Computed values

Q: What does B3LYP-D4/C-PCM give for the third intermediate in the aqueous cleavage of the Si-N bond of SiF3-NHSiH3 (a cluster model of silicon nitride) by F⁻ (2 further explicit waters, etchant at 1 mol/L, associative path; at this point: adduct)?
A: The Si–N distance to the leaving group is 1.996 angstrom, the Si–O distance to the incoming group is 1.751 angstrom and the entering group–reaction centre–leaving group bond angle is 89 degrees.

Task: estimate the B3LYP-D4/C-PCM result for the fourth transition state in the aqueous cleavage of the Si-N bond of SiF₃-N(CH₃)₂ (a cluster model of SiCN) by F⁻ (3 further explicit waters, etchant at 1 mol/L, associative path; at this point: Si-N breaks).
Answer: Si–N distance to the leaving group 3.326 angstrom and imaginary frequency magnitude 52 1/cm

Task: estimate the B3LYP-D4/C-PCM result for the third transition state in the aqueous cleavage of the Si-N bond of Si(NH2)2-NH in the ring Si(NH2)2NH(SiH2NH)3 (a cluster model of silicon nitride) by water (helped by H3PO4) (3 further explicit waters, etchant at 1 mol/L, associative path; at this point: Si-O forms).
Answer: Si–N distance to the leaving group 1.757 angstrom, imaginary frequency magnitude 79 1/cm, length of the forming Si–O bond 2.643 angstrom and ∠(incoming group···central atom–leaving group) 79 degrees

Q: What does B3LYP-D4/C-PCM give for the second intermediate in the aqueous cleavage of the Si-N bond of Si(OSiH3)3-NHSiH3 (a cluster model of silicon oxynitride) by H2F3⁻ (3 further explicit waters, etchant at 1 mol/L, associative path; at this point: adduct)?
A: The Si–N distance to the leaving group is 1.940 angstrom, the Si–F distance to the incoming group is 1.730 angstrom and the entering group–reaction centre–leaving group bond angle is 179 degrees.

Task: estimate the B3LYP-D4/C-PCM result for the fourth transition state in the aqueous cleavage of the Si-N bond of Si(NH2)2(OH)-NHSiH3 (a cluster model of silicon nitride) by water (1 further explicit water, in pure water, associative path; at this point: Si-N breaks).
Answer: Si–N distance to the leaving group 2.428 angstrom and imaginary frequency magnitude 153 1/cm

Q: What does B3LYP-D4/C-PCM give for the first transition state in the aqueous cleavage of the Si-N bond of Si(NH2)2(OH)-NHSiH3 (a cluster model of silicon nitride) by HF2⁻ (no further explicit waters, etchant at 1 mol/L, associative path; at this point: Si-F forms)?
A: The Si–N distance to the leaving group is 1.731 angstrom, the imaginary frequency magnitude is 176 1/cm, the length of the forming Si–F bond is 2.377 angstrom and the ∠(incoming group···central atom–leaving group) is 174 degrees.

Task: estimate the B3LYP-D4/C-PCM result for the second transition state in the aqueous cleavage of the Si-N bond of Si(NHSiH3)2(OH)-NHSiH3 (a cluster model of silicon nitride) by F⁻ with NH4⁺ (3 further explicit waters, etchant at 1 mol/L, its parts already together, associative path; at this point: H transfer).
Answer: Si–N distance to the leaving group 1.828 angstrom and imaginary frequency magnitude 988 1/cm

Task: estimate the B3LYP-D4/C-PCM result for the first intermediate in the aqueous cleavage of the Si-N bond of Si(NHSiH3)2(NH2)-NHSiH3 (a cluster model of silicon nitride) by water (helped by NH3) (3 further explicit waters, etchant at 1 mol/L, associative path; at this point: adduct).
Answer: Si–N distance to the leaving group 1.764 angstrom, Si–O distance to the incoming group 1.879 angstrom and entering group–reaction centre–leaving group bond angle 88 degrees